Calculated properties

crystal, symmetry, system, theory, remark, result
NiAs-type MgTe, -, "ε_[1-100] = +0.5%, uniaxial", GLLB-SC, -, hole mass (harmonic mean over directions) 0.364 m_e
LiCuSe, No. 194, -, r²SCAN, -, hole mass (harmonic mean over directions) 0.234 m_e; shear modulus (Hill average) 15.42 GPa; Young's modulus (Hill average) 41.90 GPa; elastic constant C11 129.1 GPa; elastic constant C12 91.36 GPa
KAgO2, No. 47, -, SCAN, -, hole mass (harmonic mean over directions) 1.673 m_e
CH7P7O4, Pc, +2% biaxial strain in the (100) plane, r2SCAN+D3(BJ)-ATM, -, hole mass (harmonic mean over directions) 1.243 m_e
Pb2ZnS2Se, No. 36, under biaxial strain of -1% in the (001) plane, r²SCAN, -, "hole mass (harmonic mean over directions) 0.727 m_e; energy relative to the unstrained cell 1.336 meV/atom; mean in-plane stress, positive in tension -0.724 GPa"
CuTeAsSe, No. 160, -, mBEEF, -, hole mass (harmonic mean over directions) 0.399 m_e
SiO2, No. 141, -, r2SCAN+SOC, doubtful, hole mass (harmonic mean over directions) 2.453 m_e
tetragonal perovskite KNbO3, -, "(110) plane strained biaxially by +2%, remaining dimensions unchanged", GLLB-SC, doubtful, hole mass (harmonic mean over directions) 1.776 m_e